Compound & Functional & Bulk modulus [GPa] \\
\hline
fluorite-type platinum dialuminide & WC & 130 \\